SnIn₂CuAu₂ (#115), substitutional Zn on the Cu site, 1 of 4 replaced; r²SCAN+SOC (remark: doubtful: it includes the strain energy of another functional's geometry); substitution energy -0.72 eV
Al₂Ga₂AsSb₃ (#6), substitutional Ge on the Ga site (site 4 of 4), 1 of 8 replaced; MACE-MPA-0+D3(BJ) (machine-learned potential); substitution energy 0.82 eV
Ta3W4Cr (P4/mmm), Mn substituting for Cr, 1 in 4; rSCAN (remark: doubtful: it includes the strain energy of another functional's geometry); substitution energy 0.23 eV
TiHfSc₄O₁₀ (#8), substitutional Hg on the Sc site (site 1 of 4), 1 of 12 replaced; HSE06; substitution energy 11.21 eV
Fe₄Ti₃P₄ (#71), substitutional Mo on the Ti site (6-fold site), 1 of 9 replaced; GGA-PBEsol; substitution energy 1.55 eV
SnIn₈Ca₂ (#65), substitutional Pb on the In site (site 3 of 3), 1 of 24 replaced; r²SCAN+SOC (remark: doubtful: it includes the strain energy of another functional's geometry); substitution energy 0.10 eV
PbZnSe2 (P63mc), Ga substituting for Pb, 1 in 8; rev-vdW-DF2 (remark: doubtful); substitution energy 0.61 eV
MgZr3O (Pm-3m), N substituting for O, 1 in 8; MACE-MPA-0 (machine-learned potential); substitution energy 1.96 eV
NbGe2 (P6422), W substituting for Nb, 1 in 9; OFR2 (remark: doubtful: it includes the strain energy of another functional's geometry); substitution energy 1.44 eV
Sc₄SiAsS₂ (#10), substitutional Al on the Si site, 1 of 4 replaced; r²SCAN+SOC; substitution energy 1.81 eV
4H(b)-TaSe₂, substitutional Cu on the Ta site (site 2 of 2), 1 of 12 replaced; HSE06+D3(BJ); substitution energy 4.00 eV
Cd4Hg3Te7 (C2), Zn substituting for Cd (site 3 of 4), 1 in 8; SevenNet-0 (machine-learned potential); substitution energy 0.03 eV